[r2SCAN+rVV10] Cs3La2DyTe6 (space group C2/m): average QTAIM charge of Cs = 0.76 e, average QTAIM charge of La = 1.76 e, average QTAIM charge of Dy = 1.81 e, average QTAIM charge of Te = -1.27 e